Simulation summary

Calculations on Yb₄Al₂Sb₂Se₃ [R3̄m, No. 166] with DFT-HSE06 yield a calculated smallest direct gap of 1.54 eV.